First-principles data

GW (G0W0@HSE06) run on AgZn2AlS4 in I-42m finished: theoretical electronic band gap = 3.59 eV
Stillinger-Weber (force field) run on Cd₂Zn₃STe₄ in R3m finished: average volume per atom = 28.4 Å³/atom
LDA run on NaGaO₂ in I-42d, (110) facet, t_film = 3.7 Å finished: IP = 5.68 eV
HSE06 run on ZnGa₂SSe₃ in P1, Hg-for-Zn substitution, 1 of 5 replaced (remark: doubtful: it includes the strain energy of another functional's geometry) finished: substitution energy E_sub = 1.19 eV